Calculated properties

* one C atom replacing O in the vicinity of the bixbyite-type In₂O₃(001)/amorphous Al₂O₃ interface, 2.5 Å inside the bixbyite In₂O₃ layer, measured from interface 1: DFT-r2SCAN (remark: one site in one model; one charge is only metastable; includes a wider rearrangement of the stack; the same calculation in HSE06 missed its lab check) position of the +4/+3 defect level above the bixbyite In₂O₃ valence band maximum 2.63 eV
* 4H-SiC [P6₃mc], substitutional Os on the Si site, 4H polytype, charge +2, spin 1, on the quasi-cubic site of Si, about C3v symmetry, nucleus: Os with 4 C at 1.94 Å, part of the defect and with the most spin: DFT-HSE06 (remark: transition-metal guests' couplings missed their lab check; the orbital term is left out, and may be large; the isotropic part lacks core polarization; in a test radical the isotropic part was over 25% off the all-electron value) b(¹⁸⁹Os) (with A∥ = a + 2b) 4.51 MHz
* cubic Y2O3 [Ia-3], Ge on Y's site next to Si on Y's site, charge 0, C1 symmetry: DFT-r2SCAN interatomic distance d_Si–O from the defect Si, averaged over 4 adjacent O atoms 1.678 Å, total spin moment m_spin 0 μB
* the reaction Ru(CH2CHCHCH2)(CO)3* + O* → Ru(CH2CHCHCH2)(CO)2* + CO2* on Ru(0001): harmonic transition-state theory on optB88-vdW//rev-vdW-DF2 (remark: the same calculation in rev-vdW-DF2 missed its lab check on barriers; a ligand is bound by another atom than usual; the saddle is only one stage's, and another may be higher; DFT didn't follow the whole path) 200 °C forward rate constant per site at unit coverages, log10(k/s⁻¹) -10.1, 300 °C forward rate constant per site at unit coverages, log10(k/s⁻¹) -6.0, 400 °C forward rate constant per site at unit coverages, log10(k/s⁻¹) -3.1
* the gas-phase abstraction Cu(P(CH3)3)(acac) + NH2 → Cu(P(CH2)(CH3)2)(acac) + NH3, acac: acetylacetonate: PW6B95-D3(BJ)//ωB97X-D3(BJ) (remark: the same calculation in ωB97M-V missed its lab check on activation energies) doublet TS enthalpy relative to isolated reactants (T = 298 K) -26.7 kJ/mol
* rock-salt PbSe [Fm-3m], interstitial Cl: r²SCAN+rVV10 (remark: the guest may have taken a host atom's site) shortest Cl–Se separation, defect charge +1 2.82 Å
* α-cristobalite SiO₂(101), 2.4 nm⁻² OSiMe3 + 2.4 nm⁻² OH, one impact of a neutral 50 eV Ar atom, incident along the normal, on a line that passes 1.79 Å from H 0.4 Å above the top and 1.19 Å from H 0.1 Å below the top, slab at 0 K, depths below the host's highest atom, negative above it: r²SCAN molecular dynamics (remark: the slab is thin for this impact; one trajectory, not a mean) instantaneous penetration depth of the projectile at 423 fs 4.49 Å
* bare monoclinic ZrO2(-111), ordered monolayer of the thiol C11H25NS (R-SH → RS* + H*, R = 11-aminoundecyl, H* on a surface anion), 4.51 molecules per nm², 2 per cell: BEEF-vdW on rev-vdW-DF2 geometries (remark: not checked against measurements; protons moved, so the layer isn't quite the equation's product) average reaction energy per adsorbate (uncoated surface and gas as reference, negative = favourable) -1.30 eV
* amorphous In-Ga-Zn-O (In:Ga:Zn = 3:2:1), In atom (neighbours O at 2.08, 2.11, 2.13 and 2.18 Å; H at 1.84 Å; nearest metal Zn at 3.27 Å; 1.84 Å from the defect) at an O vacancy holding one H (charge -1; as H on metal; the missing O was bonded to 4 In; nearest metals In at 1.9 Å, In at 2.1 Å, In at 2.4 Å, In at 2.9 Å and Ga at 3.5 Å): DFT-r2SCAN (remark: such values missed their lab check, which had only other elements; a learned potential made the glass; it may ionize in a larger cell; metals trap two of the electrons, and in HSE06 such forms are almost never as stable as charge +1) ¹¹⁵In NQCC (C_Q) -56 MHz, ηQ 0.52
* transgranular (lattice) diffusion of Al in fcc Rh: DFT-r2SCAN (remark: this method missed its lab check) Al_Rh–V_Rh pair migration barrier 1.70 eV
* diffusion of the N self-interstitial along the Σ13 (510)[001] symmetric tilt grain boundary in rock-salt TiN: DFT-PBEsol (remark: not checked against measurements) energy barrier to migration along [001] 0.96 eV
* zircon (ZrSiO₄), H at an interstitial site paired with substitutional Y on the Zr site, charge 0, atom: O with 1 Si at 1.61 Å, 1 Y at 2.20 Å and 1 Zr at 2.20 Å, 2.2 Å from the defect: PBEsol ΔSCF on r²SCAN geometries (remark: such values missed their lab check) O 1s core-level shift (CLS) referenced to the ideal bulk crystal -0.32 eV
* gas-phase ion-pair formation e⁻ + InMe2(NEtMe) → InMe2⁻ + NEtMe⁺ (rearranged) + e⁻: CCSD(T)//ωB97X-D3(BJ) (remark: not checked against measurements) thermochemical threshold at 0 K 6.69 eV
* pristine Mo(110), band of the C-H stretch of CH3 bonded to In and Mo (the lower in wavenumber of 2 such; one mode per cell) at the reacting site after the step InMe3 → InMe2* + Me*, cell area 1.1 nm²: r²SCAN+rVV10 (remark: such values missed their lab check in r2SCAN+rVV10; the product may have lower forms) ν̃_harm 2550 1/cm, fundamental frequency in the Morse oscillator model 2418 1/cm, harmonic wavenumber after deuteration (H → D) 1859 1/cm
* aqueous Si-N bond rupture in the Si(OSiH₃)₂(NH₂)-NHSiH₃ cluster model of Si oxynitride with H₂F₃⁻ as the etching species, plus 3 explicit H2O, etchant conc. 1 M, proceeding associatively: PBE0-D3(BJ)/SMD//B3LYP-D4 (remark: this method missed its lab check; in ωB97M-V/SMD it lies below a neighboring minimum, so is no barrier from that side) relative Gibbs energy of TS2 (hydrogen transfer, 25 °C, separated reactants as zero) -12.9 kJ/mol
* aqueous reaction of water with the SnO₂ model cluster Sn(OH)₃-OSn(OH)₃ that breaks the Sn–O bond, extra explicit H2O: 4, medium: pure water, reaction: hydrolysis: PBE0-D3(BJ)/SMD//B3LYP-D4 (remark: this method missed its lab check; includes the metal's uptake of water; the metal may hold too few waters; forms with a further bridge, which can be much lower, were left out) free energy of the pre-reaction complex with respect to the isolated reactants at 25 °C -86.8 kJ/mol, transition-state Gibbs energy measured from the separated reactants, for breaking of the Sn-O bond and transfer of H, 25 °C -47.4 kJ/mol, ΔGPC relative to isolated reactants (T = 25 °C) -60.3 kJ/mol